Simulation summary

formula  space group  theory  energy relative to the composition-weighted average of Cs₂Te and Rb₂Te in their Pnma forms [meV atom⁻¹]
Cs5Rb3Te4  Pm  SCAN+rVV10  0.245